Computed values

Ti₃TaC₂N₂ [R-3m, rhombohedral], +2.25% biaxial strain in (10-10), no Poisson relaxation
functional: PBEsol
mean NN distance: 2.152 Å
min. Ta–1NN distance: 2.206 Å
first-shell Ta bond distance (max.): 2.223 Å

BaSrZrMnO₆ [F-43m, cubic], spin spiral, turn angle 120°
functional: PBEsol
mean NN distance: 2.100 Å

NbFeIrNi [Pmmm, orthorhombic], -4.5% biaxial strain in (001), no Poisson relaxation
functional: PBEsol
mean NN distance: 2.503 Å
min. Ni–1NN distance: 2.503 Å
first-shell Ni bond distance (max.): 2.594 Å

Zr₃HfO₈ [Pmm2, orthorhombic], +1.5% shear deformation between [100] and [010]
functional: PBEsol
mean NN distance: 2.070 Å
min. Hf–1NN distance: 2.062 Å
first-shell Hf bond distance (max.): 2.062 Å

Y₃CoScS₇ [P6₃, hexagonal], with the lattice vectors of Y₃CoAlS₇
functional: PBEsol
mean NN distance: 2.432 Å
⟨d⟩ from the Sc site to its 4 NNs: 2.372 Å

TaNb5C6 [R32], -1.5% biaxial strain in the (0001) plane, other dimensions held
functional: r2SCAN
mean NN distance: 2.101 Å
min. C–1NN distance: 2.097 Å
first-shell C bond distance (max.): 2.227 Å

V3Mo4 [I4/mmm], +1.5% biaxial strain in the (110) plane, other dimensions held
functional: r2SCAN
mean NN distance: 2.671 Å
min. V–1NN distance: 2.663 Å
first-shell V bond distance (max.): 2.715 Å

Tl₂AsBi [I-42d, tetragonal], +2.4% biaxial strain in (110), no Poisson relaxation
functional: r2SCAN
mean NN distance: 2.835 Å
min. Bi–1NN distance: 3.008 Å
first-shell Bi bond distance (max.): 3.031 Å